Relaxed structures from a DFT study of a Ge vacancy near the interface of SiO2 on Si0.75Ge0.25(110) strained to Si

They can include metastable forms and reference structures, such as a clean host or a free molecule. Learned potentials proposed many of the starting structures, and made any amorphous part.

A periodic cell (Ge23H6O73Si128, charge -1, net moment 1 μB), relaxed in r2SCAN:
230
Lattice="10.8886 0 0 0 11.5491 0 -0.1192 0.8476 31.2664" pbc="T T T"
Si 1.467 0.303 0.648
Si 1.487 4.077 0.56
Si 7.904 2.137 0.653
Si 2.836 6.019 0.718
Si 7.932 6.057 0.653
Si 1.435 7.879 0.674
Si 2.696 9.86 0.737
Si 2.876 2.18 0.792
Si 8.046 9.912 0.827
Si 6.598 0.19 0.858
Si 6.648 4.11 0.86
Si 6.677 8.015 0.871
Si 10.857 0.27 2.531
Si 9.461 2.172 2.478
Si 10.876 4.091 2.46
Si 9.46 5.995 2.485
Ge 10.873 7.92 2.592
Si 3.95 9.877 2.729
Si 9.502 9.89 2.651
Si 5.317 0.214 2.794
Si 4.012 2.148 2.81
Ge 5.368 4.095 2.839
Si 3.989 6.02 2.765
Ge 5.359 7.967 2.829
Si 8.12 2.157 4.487
Si 1.247 4.125 4.495
Si 8.165 6.011 4.519
Si 1.183 0.23 4.582
Si 6.752 0.248 4.632
Si 1.262 7.906 4.641
Ge 8.148 9.858 4.638
Ge 2.572 2.157 4.67
Si 6.82 4.097 4.691
Si 2.632 6.009 4.673
Si 6.78 7.905 4.717
Ge 2.606 9.868 4.675
Ge 9.408 2.135 6.51
Ge 10.816 4.107 6.481
Si 9.449 6.053 6.496
Si 5.435 0.212 6.581
Si 10.783 0.192 6.557
Ge 4.052 2.165 6.607
Si 5.433 4.113 6.592
Si 4.029 5.999 6.611
Si 5.391 7.918 6.631
Si 10.833 7.933 6.587
Si 9.446 9.816 6.639
Si 4.053 9.856 6.598
Si 1.296 4.063 8.435
Si 2.678 2.179 8.541
Si 8.072 2.174 8.508
Ge 8.079 6.032 8.467
Si 1.323 7.936 8.509
Si 2.715 9.823 8.537
Ge 1.326 11.771 8.484
Si 6.787 11.763 8.504
Si 6.697 4.095 8.556
Ge 2.69 5.976 8.638
Si 8.07 9.794 8.572
Si 6.601 7.896 8.658
Si 9.493 2.179 10.393
Si 0.009 4.068 10.378
Ge 9.553 6.043 10.408
Si 9.518 9.86 10.441
Si 10.84 11.795 10.449
Si 4.035 2.113 10.454
Ge 5.316 4.114 10.538
Si 0.055 7.985 10.486
Si 4.023 9.796 10.507
Ge 5.422 11.732 10.453
Si 5.194 7.773 10.655
Si 3.621 5.826 10.923
Si 1.648 4.337 12.061
Si 8.155 2.208 12.315
Si 2.702 2.23 12.357
Si 6.78 4.095 12.422
Ge 8.136 6.057 12.384
Si 1.421 7.981 12.42
Si 2.712 9.921 12.445
Ge 8.153 9.876 12.389
Si 1.355 11.841 12.356
Si 6.806 11.84 12.402
Si 6.712 7.978 12.467
Ge 3.978 6.177 13.994
Si 0.241 4.311 14.096
Ge 9.667 2.351 14.152
Si 4.097 2.238 14.264
Si 5.391 4.196 14.303
Si 9.6 6.107 14.262
Si 0.039 8.022 14.318
Ge 0.036 11.832 14.333
Si 5.447 11.876 14.313
Si 5.426 8.021 14.432
Si 9.523 9.9 14.352
Si 4.085 9.954 14.39
Si 1.531 4.181 16.071
Si 2.837 6.096 16.126
Si 2.814 2.222 16.218
Ge 8.299 2.303 16.178
Si 6.769 4.157 16.202
Ge 8.137 6.097 16.162
Si 8.131 9.959 16.244
Si 6.85 11.911 16.201
Ge 1.365 7.998 16.334
Si 1.391 11.897 16.313
Si 6.747 8.067 16.381
Si 2.744 9.968 16.361
Si 0.242 4.247 17.988
Si 9.565 5.983 18.024
Si 9.722 2.382 18.125
Si 4.085 6.043 18.116
Si 4.171 2.238 18.161
Si 5.501 4.168 18.182
Si 10.711 8.016 18.212
Si 9.458 10.017 18.155
Si 0.012 11.862 18.241
Si 5.528 11.862 18.16
Si 5.338 7.991 18.343
Si 4.062 10.038 18.344
O 8.685 2.805 19.346
H 3.265 2.218 19.351
O 1.104 4.367 19.413
O 8.67 5.551 19.353
O 3.155 6.018 19.487
O 6.483 11.774 19.51
O 6.436 4.163 19.556
O 8.572 10.135 19.555
O 0.905 11.635 19.615
O 3.212 10.368 19.743
O 6.107 7.697 19.801
Si 8.014 4.173 19.902
Si 1.967 5.367 20.354
Si 7.459 10.891 20.441
Si 0.343 7.957 20.482
Si 1.835 10.694 20.551
O 1.17 9.276 20.947
O 1.071 6.572 20.956
H 9.932 8.001 21.183
Si 6.122 8.229 21.317
O 6.674 9.751 21.29
O 8.293 4.153 21.475
O 8.108 11.916 21.514
O 2.548 4.535 21.609
O 4.645 8.269 22.004
O 1.99 11.479 21.954
O 6.991 7.251 22.302
O 3.111 2.127 22.58
O 4.973 4.003 22.558
Si 3.374 3.718 22.699
Si 8.739 4.62 22.932
Si 7.716 0.85 23.003
O 6.615 2.025 23.008
O 9.191 6.183 23.022
Si 2.103 1.001 23.153
O 9.981 3.742 23.453
Si 8.103 7.294 23.494
O 0.724 1.709 23.637
Si 6.094 3.432 23.592
Si 4.457 8.368 23.608
O 8.43 8.884 23.687
O 9.045 1.297 23.78
O 7.383 4.387 23.815
O 7.036 11.183 23.791
O 3.214 9.307 23.993
Si 10.225 2.312 24.177
O 2.939 4.091 24.23
O 4.118 6.891 24.209
O 5.827 8.948 24.268
Si 7.238 9.734 24.427
O 2.699 11.807 24.473
H 0.392 9.234 24.786
O 0.797 10.101 24.847
O 5.335 3.293 25.03
Si 2.397 10.296 24.981
O 7.812 6.859 25.054
Si 3.88 3.815 25.53
Si 3.592 6.712 25.735
O 10.131 2.555 25.787
O 1.986 6.974 25.832
O 7.594 9.949 25.99
O 10.27 7.165 26.133
O 9.053 4.89 26.348
O 3.979 5.244 26.297
Si 8.789 6.485 26.295
O 3.231 2.698 26.489
O 2.874 10.047 26.518
H 6.628 12.261 26.517
O 4.348 7.846 26.59
Si 0.794 7.045 26.924
Si 9.457 3.447 26.96
Si 6.758 10.895 27.025
O 5.314 10.245 27.24
Si 4.056 9.268 27.306
O 8.127 2.797 27.635
O 8.111 7.044 27.649
O 1.365 1.314 27.797
Si 2.643 2.289 27.927
O 0.878 5.767 27.882
O 1.005 8.316 27.886
O 10.473 3.596 28.216
O 7.479 10.898 28.471
O 9.863 12.035 28.579
O 2.177 3.638 28.701
O 9.681 9.434 28.724
O 3.744 1.493 28.813
Si 0.795 4.47 28.822
O 7.373 4.949 28.931
O 3.821 8.863 28.862
Si 7.447 3.349 29.003
Si 7.402 6.548 29.009
Si 0.541 12.128 28.976
O 5.922 2.841 29.089
O 5.889 7.131 29.097
Si 0.357 9.185 29.067
O 1.113 10.618 29.135
Si 8.931 10.816 29.122
Si 4.785 2.055 29.916
Si 4.736 7.975 29.874
O 8.294 2.904 30.324
O 8.285 6.978 30.311
O 0.666 1.332 30.406
O 0.555 4.868 30.369
O 0.478 8.503 30.524
O 3.761 6.969 30.69
O 8.853 10.887 30.729
O 5.497 0.889 30.778
O 3.963 3.024 30.917
O 5.489 8.991 30.878
H 3.526 10.726 30.866
H 5.559 5 31.005

A periodic cell (Ge23H6O73Si128, charge -1, net moment 1 μB), relaxed in r2SCAN:
230
Lattice="10.8886 0 0 0 11.5491 0 -0.1192 0.8476 31.2664" pbc="T T T"
Si 1.479 0.286 0.641
Si 7.918 2.123 0.636
Si 1.497 4.065 0.554
Si 7.948 6.041 0.647
Si 2.852 6.005 0.688
Si 1.45 7.865 0.67
Si 2.713 9.846 0.729
Si 6.612 0.176 0.848
Si 2.886 2.166 0.784
Si 6.662 4.094 0.842
Si 8.057 9.895 0.823
Si 6.692 7.997 0.874
Si 10.871 0.252 2.523
Si 9.477 2.154 2.46
Si -0.001 4.075 2.455
Si 9.476 5.983 2.478
Ge -0.001 7.907 2.586
Si 9.515 9.874 2.645
Si 4.007 6.005 2.727
Si 3.97 9.86 2.721
Si 5.335 0.2 2.787
Si 4.022 2.132 2.803
Ge 5.382 4.077 2.817
Ge 5.378 7.949 2.832
Si 8.143 2.141 4.469
Si 1.255 4.112 4.49
Si 8.181 5.998 4.512
Si 1.199 0.205 4.574
Si 6.773 0.233 4.626
Si 2.647 5.99 4.623
Si 1.278 7.889 4.632
Ge 8.167 9.836 4.638
Ge 2.579 2.142 4.663
Si 6.842 4.078 4.66
Si 6.793 7.889 4.726
Ge 2.626 9.849 4.666
Ge 9.447 2.12 6.484
Si 5.455 4.104 6.548
Ge 10.845 4.104 6.497
Si 9.467 6.047 6.491
Si 10.79 11.709 6.544
Si 5.445 0.207 6.569
Ge 4.065 2.162 6.595
Si 4.018 5.97 6.557
Si -0.012 7.905 6.6
Si 5.382 7.885 6.628
Si 4.07 9.843 6.594
Si 9.456 9.781 6.65
Si 1.37 4.115 8.435
Ge 8.07 6.016 8.449
Si 2.674 2.178 8.523
Si 8.114 2.156 8.474
Si 6.726 4.051 8.507
Si 1.417 7.861 8.503
Si 2.72 9.811 8.527
Ge 1.335 11.765 8.468
Si 6.798 11.759 8.492
Si 8.03 9.757 8.572
Ge 2.911 5.923 8.705
Si 6.534 7.839 8.697
Si 4.048 2.208 10.417
Si 9.521 2.222 10.375
Si 0.051 4.121 10.372
Ge 5.231 4.286 10.361
Ge 9.553 6.066 10.387
Si 0.053 8.011 10.416
Si 9.513 9.877 10.407
Ge 5.412 11.786 10.43
Si 10.838 11.819 10.424
Si 4.021 9.832 10.5
Si 5.072 7.738 10.752
Si 3.074 6.357 12.067
Si 1.577 4.346 12.183
Si 1.345 0.36 12.337
Si 2.717 2.279 12.337
Si 8.121 2.258 12.262
Si 6.717 4.148 12.292
Ge 8.125 6.073 12.361
Si 1.417 8.05 12.352
Ge 8.153 9.904 12.363
Si 2.7 10.008 12.423
Si 6.803 11.87 12.371
Si 6.71 8.002 12.454
Ge 9.595 2.343 14.148
Si 0.159 4.277 14.149
Ge 4.13 6.149 14.238
Si 4.088 2.234 14.257
Si 5.451 4.142 14.268
Si 9.575 6.112 14.253
Si 0.04 8.012 14.292
Si 9.532 9.898 14.323
Ge 0.018 11.852 14.312
Si 5.454 11.885 14.297
Si 5.471 8.091 14.441
Si 4.066 9.98 14.378
Si 1.494 4.16 16.09
Si 2.809 2.222 16.215
Ge 8.281 2.291 16.194
Si 6.778 4.156 16.202
Si 2.768 6.09 16.194
Ge 8.134 6.106 16.164
Si 8.145 9.964 16.229
Si 6.838 11.902 16.2
Ge 1.343 8.023 16.324
Si 1.371 11.909 16.3
Si 6.757 8.08 16.404
Si 2.736 9.984 16.355
Si 0.231 4.243 18.016
Si 9.558 5.983 18.03
Si 9.708 2.381 18.137
Si 4.077 6.04 18.139
Si 4.163 2.232 18.157
Si 5.489 4.164 18.173
Si 10.703 8.019 18.214
Si 9.456 10.021 18.152
Si 0.007 11.866 18.24
Si 5.519 11.855 18.158
Si 5.329 7.995 18.348
Si 4.049 10.038 18.344
H 3.259 2.216 19.348
O 8.669 2.802 19.355
O 1.097 4.371 19.436
O 8.656 5.552 19.354
O 6.424 4.164 19.545
O 3.156 6.016 19.511
O 8.558 10.138 19.543
O 6.469 11.773 19.51
O 0.905 11.642 19.611
O 3.2 10.362 19.741
O 6.1 7.694 19.801
Si 7.998 4.175 19.904
Si 1.962 5.37 20.377
Si 7.45 10.891 20.438
Si 0.336 7.961 20.486
Si 1.828 10.698 20.551
O 1.154 9.286 20.949
O 1.067 6.581 20.966
H 9.917 8.002 21.171
Si 6.121 8.225 21.319
O 6.67 9.748 21.285
O 8.269 4.159 21.477
O 8.103 11.916 21.507
O 2.543 4.541 21.629
O 1.994 11.485 21.948
O 4.644 8.263 22.004
O 6.995 7.247 22.297
O 3.118 2.129 22.581
O 4.977 4.005 22.566
Si 3.378 3.72 22.712
Si 8.736 4.617 22.932
Si 7.717 0.848 23
O 6.619 2.025 23.008
O 9.194 6.179 23.013
Si 2.109 1.002 23.152
O 9.981 3.734 23.435
Si 8.11 7.293 23.489
O 0.729 1.71 23.631
Si 6.098 3.43 23.598
Si 4.461 8.363 23.611
O 8.435 8.884 23.671
O 9.051 1.29 23.77
O 7.387 4.384 23.825
O 7.037 11.179 23.784
O 3.22 9.304 23.992
Si 10.228 2.308 24.168
O 2.944 4.088 24.242
O 4.126 6.885 24.21
O 5.835 8.942 24.261
Si 7.245 9.73 24.42
O 2.704 11.803 24.467
O 0.799 10.105 24.832
H 0.378 9.245 24.859
O 5.34 3.285 25.035
O 7.827 6.861 25.048
Si 2.399 10.293 24.979
Si 3.887 3.811 25.542
Si 3.605 6.709 25.739
O 10.136 2.553 25.776
O 1.999 6.964 25.834
O 7.611 9.943 25.98
O 10.286 7.165 26.128
O 9.07 4.889 26.335
O 3.996 5.242 26.302
Si 8.805 6.484 26.289
O 3.236 2.693 26.494
O 2.87 10.039 26.516
H 6.681 12.265 26.52
O 4.36 7.85 26.585
Si 0.807 7.033 26.925
Si 9.463 3.443 26.952
Si 6.778 10.893 27.015
O 5.316 10.269 27.187
Si 4.07 9.277 27.294
O 8.129 2.796 27.616
O 8.128 7.039 27.643
O 1.366 1.304 27.794
Si 2.646 2.277 27.931
O 0.882 5.749 27.874
O 1.021 8.3 27.889
O 10.476 3.584 28.209
O 7.481 10.863 28.469
O 9.864 12.017 28.571
O 2.179 3.625 28.705
O 9.691 9.416 28.714
O 3.748 1.478 28.811
Si 0.797 4.457 28.821
O 7.375 4.942 28.913
O 3.855 8.887 28.853
Si 7.449 3.343 28.988
Si 7.414 6.541 29.002
Si 0.542 12.115 28.972
O 5.925 2.829 29.072
O 5.907 7.137 29.083
Si 0.366 9.172 29.066
O 1.12 10.607 29.126
Si 8.938 10.795 29.118
Si 4.795 2.043 29.909
Si 4.749 7.972 29.861
O 8.301 2.893 30.303
O 8.3 6.964 30.302
O 0.667 1.316 30.401
O 0.554 4.856 30.366
O 0.484 8.495 30.523
O 3.753 6.957 30.639
O 8.864 10.867 30.723
O 5.512 0.876 30.766
O 3.976 3.013 30.91
O 5.491 8.968 30.892
H 3.54 10.715 30.856
H 5.581 4.992 30.979

A periodic cell (Ge23H6O73Si128), relaxed in r2SCAN:
230
Lattice="10.8886 0 0 0 11.5491 0 -0.1192 0.8476 31.2664" pbc="T T T"
Si 1.501 4.061 0.549
Si 1.483 0.284 0.639
Si 7.921 2.116 0.636
Si 7.95 6.038 0.646
Si 2.85 6.002 0.697
Si 1.451 7.863 0.669
Si 2.713 9.841 0.725
Si 6.615 0.17 0.845
Si 2.89 2.163 0.781
Si 6.669 4.09 0.845
Si 8.063 9.892 0.821
Si 6.696 7.995 0.865
Si -0.009 0.245 2.526
Si 9.482 2.145 2.461
Si 0.008 4.065 2.452
Si 9.484 5.973 2.478
Ge 0.006 7.897 2.594
Si 9.524 9.867 2.645
Si 4.014 5.997 2.737
Si 3.97 9.853 2.716
Si 5.336 0.189 2.784
Si 4.032 2.124 2.797
Ge 5.388 4.069 2.821
Ge 5.379 7.944 2.822
Si 8.14 2.124 4.466
Si 1.275 4.092 4.482
Si 8.187 5.986 4.508
Si 1.211 0.2 4.574
Si 6.773 0.217 4.622
Si 2.655 5.981 4.636
Si 1.289 7.88 4.642
Ge 8.173 9.832 4.632
Ge 2.603 2.125 4.662
Si 6.848 4.067 4.664
Si 6.804 7.881 4.705
Ge 2.635 9.841 4.667
Ge 9.433 2.093 6.483
Ge 10.828 4.071 6.456
Si 4.074 5.966 6.546
Si 9.477 6.026 6.484
Si 10.809 11.706 6.545
Ge 4.088 2.127 6.6
Si 5.468 4.075 6.563
Si 5.421 7.894 6.619
Si 10.859 7.904 6.593
Si 4.076 9.828 6.595
Si 9.472 9.784 6.635
Si 5.478 11.72 6.586
Si 1.304 4.021 8.406
Si 2.698 2.146 8.523
Si 8.114 2.129 8.487
Si 6.757 4.052 8.508
Ge 2.69 5.941 8.514
Ge 8.12 6.006 8.461
Si 1.347 7.914 8.526
Si 2.733 9.803 8.535
Ge 1.337 11.746 8.482
Si 6.834 11.713 8.518
Si 6.636 7.865 8.645
Si 8.136 9.737 8.597
Si 4.05 2.078 10.436
Si 9.504 2.161 10.394
Si 0.033 4.045 10.364
Ge 9.585 6.023 10.419
Ge 5.442 11.698 10.448
Ge 5.372 4.05 10.463
Si 4.026 9.774 10.511
Si 9.591 9.793 10.489
Si -0.039 11.768 10.452
Si 5.206 7.751 10.624
Si 0.179 7.896 10.578
Si 3.7 5.759 10.687
Si 1.667 4.321 12.05
Si 2.711 2.208 12.337
Si 8.144 2.223 12.31
Si 6.758 4.123 12.397
Ge 8.146 6.064 12.384
Ge 8.156 9.868 12.389
Si 1.341 11.833 12.362
Si 6.812 11.846 12.4
Si 6.702 7.972 12.453
Si 2.734 9.926 12.47
Si 1.57 7.905 12.603
Ge 9.648 2.378 14.15
Si 0.238 4.326 14.089
Ge 3.822 6.351 14.107
Si 5.283 4.274 14.215
Si 5.46 0.388 14.319
Si 4.066 2.272 14.256
Si 9.593 6.12 14.274
Ge 0.019 11.853 14.339
Si 0.036 8.034 14.379
Si 5.408 8.106 14.415
Si 9.513 9.917 14.354
Si 4.083 10.038 14.413
Si 1.494 4.2 16.083
Si 6.677 4.237 16.148
Si 2.791 2.251 16.219
Ge 8.248 2.371 16.159
Si 2.748 6.144 16.231
Ge 8.108 6.128 16.162
Si 8.11 9.985 16.238
Si 6.845 11.955 16.209
Si 1.367 11.927 16.319
Ge 1.309 8.053 16.419
Si 6.715 8.095 16.38
Si 2.726 10.003 16.378
Si 0.21 4.275 18.004
Si 9.525 6.006 18.038
Si 9.676 2.421 18.126
Si 4.145 2.265 18.158
Si 5.455 4.204 18.171
Si 4.054 6.085 18.17
Si 9.415 10.041 18.168
Si -0.026 11.886 18.239
Si 5.516 11.901 18.168
Si 10.648 8.043 18.267
Si 5.315 8.03 18.358
Si 4.046 10.082 18.354
H 3.238 2.241 19.345
O 8.647 2.823 19.353
O 1.093 4.409 19.41
O 8.636 5.569 19.363
O 6.407 4.186 19.525
O 3.139 6.061 19.542
O 6.453 11.822 19.525
O 8.521 10.172 19.553
O 0.866 11.656 19.61
O 3.19 10.422 19.738
O 6.103 7.734 19.799
Si 7.975 4.192 19.911
Si 1.941 5.392 20.388
Si 0.31 7.982 20.532
Si 7.423 10.929 20.458
Si 1.81 10.728 20.551
O 1.169 9.297 20.937
O 1.031 6.589 20.983
H 9.916 8.054 21.258
Si 6.107 8.254 21.325
O 6.634 9.786 21.293
O 8.237 4.173 21.482
O 8.089 11.943 21.523
O 2.518 4.542 21.627
O 1.967 11.51 21.946
O 4.628 8.274 22.004
O 6.988 7.276 22.294
O 3.109 2.139 22.588
O 4.958 4.023 22.567
Si 3.361 3.732 22.717
Si 8.713 4.635 22.936
Si 7.702 0.869 23.019
O 6.607 2.047 23.016
O 9.177 6.195 23.011
Si 2.093 1.018 23.159
O 9.956 3.747 23.434
Si 8.099 7.314 23.492
O 0.716 1.732 23.628
Si 6.078 3.45 23.603
Si 4.445 8.375 23.612
O 8.42 8.905 23.679
O 9.037 1.304 23.791
O 7.365 4.41 23.829
O 7.019 11.199 23.798
O 3.202 9.313 23.994
Si 10.216 2.326 24.172
O 2.925 4.102 24.245
O 4.118 6.896 24.211
O 5.819 8.958 24.261
Si 7.227 9.748 24.429
O 2.683 11.811 24.47
O 0.784 10.11 24.846
H 0.364 9.248 24.874
O 5.321 3.3 25.038
Si 2.383 10.3 24.985
O 7.822 6.878 25.052
Si 3.87 3.824 25.544
Si 3.597 6.72 25.74
O 10.142 2.572 25.78
O 1.992 6.979 25.835
O 7.587 9.953 25.992
O 10.28 7.174 26.136
O 9.061 4.9 26.34
O 3.981 5.253 26.307
Si 8.799 6.495 26.29
H 6.654 0.724 26.541
O 3.222 2.704 26.497
O 2.863 10.048 26.521
O 4.355 7.859 26.587
Si 0.803 7.04 26.928
Si 9.462 3.456 26.953
Si 6.76 10.9 27.032
O 5.303 10.272 27.23
Si 4.057 9.28 27.303
O 8.131 2.799 27.618
O 8.12 7.044 27.647
O 1.365 1.304 27.803
Si 2.642 2.281 27.934
O 0.887 5.756 27.879
O 1.019 8.305 27.898
O 10.471 3.595 28.215
O 7.477 10.873 28.482
O 9.862 12.02 28.577
O 2.175 3.624 28.719
O 9.687 9.417 28.72
O 3.747 1.483 28.814
Si 0.796 4.463 28.821
O 7.38 4.941 28.93
O 3.836 8.871 28.861
Si 7.455 3.342 28.99
Si 7.413 6.541 29.003
Si 0.539 12.116 28.977
O 5.933 2.826 29.082
O 5.903 7.128 29.093
Si 0.361 9.174 29.073
O 1.115 10.608 29.146
Si 8.936 10.798 29.119
Si 4.798 2.041 29.908
Si 4.746 7.969 29.863
O 8.306 2.888 30.309
O 8.3 6.966 30.306
O 0.662 1.318 30.41
O 0.553 4.863 30.371
O 0.477 8.493 30.533
O 3.766 6.955 30.667
O 8.872 10.867 30.729
O 5.51 0.872 30.771
O 3.985 3.01 30.918
O 5.495 8.971 30.887
H 3.547 10.707 30.86
H 5.576 4.987 30.994

A periodic cell (Ge23H6O73Si128), relaxed in r2SCAN:
230
Lattice="10.8886 0 0 0 11.5491 0 -0.1192 0.8476 31.2664" pbc="T T T"
Si 1.498 4.061 0.549
Si 1.486 0.285 0.643
Si 7.921 2.114 0.644
Si 7.95 6.037 0.647
Si 2.849 6 0.705
Si 1.453 7.862 0.663
Si 2.715 9.841 0.728
Si 6.613 0.168 0.849
Si 2.889 2.165 0.786
Si 6.67 4.088 0.849
Si 8.063 9.891 0.823
Si 6.696 7.993 0.867
Si -0.009 0.244 2.528
Si 9.482 2.143 2.467
Si 0.006 4.064 2.453
Si 9.484 5.972 2.479
Ge 0.006 7.897 2.589
Si 9.523 9.866 2.647
Si 4.014 5.997 2.743
Si 3.97 9.852 2.72
Si 5.335 0.189 2.789
Si 4.033 2.124 2.802
Ge 5.389 4.069 2.825
Ge 5.38 7.944 2.824
Si 8.14 2.123 4.471
Si 1.274 4.091 4.484
Si 8.187 5.986 4.51
Si 1.211 0.198 4.577
Si 6.773 0.216 4.626
Si 2.654 5.98 4.64
Si 1.287 7.879 4.641
Ge 8.173 9.831 4.635
Ge 2.602 2.124 4.665
Si 6.848 4.067 4.668
Si 6.805 7.88 4.707
Ge 2.634 9.839 4.669
Ge 9.433 2.092 6.486
Ge 10.828 4.069 6.458
Si 9.477 6.024 6.486
Si 10.809 11.704 6.547
Ge 4.087 2.125 6.603
Si 5.468 4.073 6.566
Si 4.074 5.965 6.55
Si 5.421 7.892 6.621
Si 10.859 7.902 6.593
Si 4.075 9.826 6.597
Si 9.472 9.782 6.637
Si 5.477 11.718 6.588
Si 1.304 4.019 8.409
Si 2.698 2.143 8.526
Si 8.114 2.127 8.49
Si 6.756 4.05 8.511
Ge 2.69 5.939 8.518
Ge 8.12 6.003 8.463
Si 1.347 7.911 8.527
Si 2.733 9.801 8.537
Ge 1.337 11.744 8.484
Si 6.834 11.711 8.52
Si 6.636 7.862 8.647
Si 8.136 9.735 8.599
Si 4.05 2.075 10.439
Si 9.504 2.158 10.396
Si 0.033 4.042 10.366
Ge 9.585 6.02 10.42
Ge 5.442 11.695 10.45
Ge 5.371 4.048 10.466
Si 4.027 9.771 10.513
Si 9.591 9.791 10.49
Si -0.038 11.766 10.454
Si 5.207 7.748 10.626
Si 0.178 7.893 10.577
Si 3.7 5.758 10.692
Si 1.667 4.318 12.053
Si 2.711 2.205 12.34
Si 8.145 2.219 12.312
Si 6.758 4.119 12.399
Ge 8.146 6.061 12.385
Ge 8.157 9.864 12.39
Si 1.342 11.83 12.365
Si 6.812 11.842 12.403
Si 6.702 7.968 12.454
Si 2.735 9.923 12.472
Si 1.568 7.903 12.601
Si 0.237 4.322 14.091
Ge 3.823 6.345 14.105
Ge 9.647 2.373 14.153
Si 5.285 4.27 14.219
Si 4.068 2.269 14.259
Si 9.594 6.116 14.275
Ge 0.02 11.849 14.342
Si 5.46 11.933 14.321
Si 0.037 8.03 14.378
Si 5.408 8.101 14.416
Si 9.514 9.914 14.356
Si 4.083 10.034 14.416
Si 1.495 4.198 16.083
Si 2.793 2.249 16.222
Ge 8.246 2.366 16.161
Si 6.679 4.233 16.151
Si 2.752 6.14 16.231
Ge 8.108 6.126 16.161
Si 8.109 9.982 16.238
Si 6.84 11.95 16.214
Si 1.37 11.925 16.322
Ge 1.314 8.05 16.415
Si 6.715 8.092 16.381
Si 2.729 10.001 16.383
Si 0.211 4.273 18.003
Si 9.527 6.005 18.035
Si 9.676 2.419 18.126
Si 4.146 2.265 18.162
Si 5.458 4.203 18.174
Si 4.057 6.083 18.171
Si 9.417 10.04 18.165
Si -0.026 11.886 18.239
Si 5.513 11.898 18.176
Si 10.652 8.043 18.261
Si 5.317 8.028 18.361
Si 4.042 10.076 18.365
H 3.236 2.243 19.349
O 8.648 2.824 19.352
O 1.093 4.405 19.411
O 8.638 5.571 19.361
O 6.41 4.187 19.529
O 3.141 6.056 19.543
O 6.458 11.823 19.528
O 8.526 10.169 19.552
O 0.86 11.652 19.615
O 3.175 10.402 19.748
O 6.11 7.731 19.798
Si 7.978 4.194 19.912
Si 1.943 5.387 20.387
Si 0.303 7.973 20.526
Si 7.428 10.927 20.457
Si 1.797 10.72 20.559
O 1.034 6.587 20.981
O 1.14 9.298 20.961
H 9.903 8.031 21.243
Si 6.117 8.252 21.325
O 6.638 9.785 21.29
O 8.248 4.176 21.48
O 8.101 11.936 21.523
O 2.518 4.536 21.626
O 4.639 8.269 22.004
O 1.942 11.497 21.962
O 7.004 7.279 22.291
O 3.106 2.131 22.581
O 4.959 4.011 22.559
Si 3.362 3.725 22.714
Si 8.716 4.636 22.938
Si 7.709 0.864 23.019
O 6.62 2.046 23.01
O 9.185 6.194 23.017
Si 2.094 1.017 23.165
O 9.954 3.741 23.436
Si 8.108 7.315 23.496
O 0.716 1.725 23.641
Si 6.082 3.446 23.597
Si 4.458 8.372 23.613
O 8.434 8.909 23.678
O 9.047 1.288 23.793
O 7.363 4.413 23.822
O 7.022 11.194 23.794
O 3.223 9.325 23.984
Si 10.215 2.325 24.18
O 2.93 4.092 24.243
O 4.124 6.895 24.21
H 0.381 9.644 24.201
O 5.833 8.951 24.263
Si 7.237 9.746 24.433
O 2.679 11.799 24.47
O 5.326 3.288 25.031
O 7.814 6.88 25.05
O 0.821 9.937 25.001
Si 2.402 10.285 25
Si 3.877 3.819 25.542
Si 3.595 6.713 25.738
O 10.136 2.57 25.785
O 1.992 6.956 25.822
O 7.598 9.959 25.993
O 10.266 7.147 26.139
O 9.023 4.886 26.334
O 3.996 5.248 26.3
Si 8.787 6.487 26.292
O 3.23 2.699 26.497
O 2.89 10.074 26.533
H 6.64 12.265 26.545
O 4.344 7.856 26.587
Si 0.799 7.057 26.906
Si 9.455 3.457 26.957
Si 6.767 10.895 27.04
Si 4.062 9.273 27.315
O 5.325 10.243 27.252
O 8.136 2.786 27.632
O 8.104 7.039 27.646
O 1.365 1.314 27.803
Si 2.642 2.29 27.935
O 0.893 5.784 27.883
O 1.027 8.32 27.877
O 10.472 3.617 28.209
O 7.488 10.88 28.487
O 9.869 12.024 28.584
O 2.176 3.639 28.708
O 9.695 9.42 28.726
O 3.743 1.49 28.819
Si 0.8 4.486 28.813
O 7.386 4.935 28.94
O 3.832 8.861 28.87
Si 7.459 3.335 29
Si 7.409 6.535 29.007
Si 0.546 12.12 28.979
O 5.935 2.824 29.091
O 5.897 7.116 29.1
Si 0.374 9.177 29.06
O 1.125 10.613 29.143
Si 8.946 10.8 29.125
Si 4.795 2.043 29.914
Si 4.745 7.961 29.87
O 8.309 2.882 30.319
O 8.298 6.966 30.307
O 0.671 1.321 30.412
O 0.558 4.867 30.368
O 0.495 8.49 30.519
O 3.768 6.948 30.678
O 8.877 10.869 30.735
O 5.503 0.873 30.779
O 3.983 3.015 30.922
O 5.496 8.967 30.889
H 3.551 10.708 30.864
H 5.576 4.984 30.999
